Computed values

compound  symmetry  method  electronic permittivity  refractive index  birefringence  reflectance below the gap  electronic polarisability [Å³ per formula unit]
YSeF  Cmcm  HSE06  4.52  2.13  0.530  0.130  8.47